First-principles data

r2SCAN gives SrCaSi4 in P-3m1 an average partial charge on strontium by Bader partitioning of 1.31 e, an average partial charge on calcium by Bader partitioning of 1.37 e and an average partial charge on silicon by Bader partitioning of -0.67 e.
r2SCAN gives Zr5Co2In4 in Pbam an average partial charge on zirconium by Bader partitioning of 1.17 e, an average partial charge on cobalt by Bader partitioning of -1.36 e and an average partial charge on indium by Bader partitioning of -0.79 e.